When sulfur (P3₂21) is calculated with PBEsol+D3(BJ), the theoretical VBM–CBM gap is 1.50 eV. In the lab, S (native sulfur, Fddd) shows a band gap of 2.6 eV (approximate).